| Formula | Case | Functional | Remark | Thermodynamic threshold (T = 0 K) [eV] |
|---|---|---|---|---|
| the gas-phase dissociative ionization e⁻ + WOF4(OMe2) → WOF3(OMe2)⁺ + F + 2 e⁻ | - | B2GP-PLYP-D3(BJ)//ωB97X-D3(BJ) | not checked against measurements | 12.42 |
| formation of the SiHClBr⁺/F⁻ ion pair in electron collisions with free SiHFClBr molecules | - | r2SCAN-D4//ωB97X-D3(BJ) | not checked against measurements | 10.95 |
| the gas-phase ion-pair formation e⁻ + ScCl → Sc⁺ + Cl⁻ + e⁻ | - | B2GP-PLYP-D3(BJ)//ωB97X-D3(BJ) | not checked against measurements; a ground state's spin is unsure | 7.44 |
| gas-phase ion-pair formation e⁻ + AlH(NEtMe2) → AlH⁻ + NEtMe2⁺ + e⁻ | - | PBE0-D3(BJ)//ωB97X-D3(BJ) | not checked against measurements | 7.88 |
| gas-phase dissociative ionization e⁻ + SiMeEt → SiMe + C2H5⁺ + 2 e⁻ | - | CCSD(T)//ωB97X-D3(BJ) | not checked against measurements | 11.08 |
| gas-phase ion-pair formation e⁻ + Al(NEtMe)3 → Al(NEtMe)2⁻ + NEtMe⁺ (rearranged) + e⁻ | - | ωB97M-V//ωB97X-D3(BJ) | not checked against measurements | 7.92 |
| the gas-phase ion-pair formation e⁻ + FeCl(CO)4 → FeCl(CO)3⁻ + CO⁺ + e⁻ | - | ωB97M-V//ωB97X-D3(BJ) | not checked against measurements; the double hybrid and the other functionals disagree | 12.57 |
| gas-phase reaction e + Al(CF$_3$)Cl → CF$_3$⁺ + AlCl + 2e | - | PBE0-D3(BJ)//ωB97X-D3(BJ) | not checked against measurements | 10.37 |
| the gas-phase ion-pair formation e⁻ + Ta(NH2)4 → Ta(NH2)3⁺ + NH2⁻ + e⁻ | - | CCSD(T)//ωB97X-D3(BJ) | not checked against measurements | 8.82 |
| gas-phase dissociative electron attachment e⁻ + Al(iBu)2 → Al(iBu) + iBu⁻ | - | B2GP-PLYP-D3(BJ)//ωB97X-D3(BJ) | not checked against measurements | 1.79 |
| the gas-phase dissociative electron attachment e⁻ + Hf(SiMe3)Cl3 → Hf(SiMe3)Cl2⁻ + Cl | - | PBE0-D3(BJ)//ωB97X-D3(BJ) | not checked against measurements; a ground state's spin is unsure | 4.31 |
| the gas-phase dissociative ionization e⁻ + (CH2SiH3)2 → SiH3CH2CH2SiH2 + H⁺ + 2 e⁻ | parent molecule: 1,4-disilabutane | r2SCAN-D4//ωB97X-D3(BJ) | not checked against measurements | 17.33 |